Computed values

* amorphous SiO2 surface bearing 4.1 OH groups per nm², MoO2Cl2 adsorbed on a full inhibitor layer of acetic acid (bound by AcOH + OH* → C2H3O2* + H2O; 3.4 per nm²), less one molecule per cell,, simulation cell cross-section 1.45 nm²: r²SCAN+rVV10 (remark: not checked against measurements; one patch of a glass that a learned potential made; the slab has a lower form) adsorption energy of the intact molecule, negative when bound -0.84 eV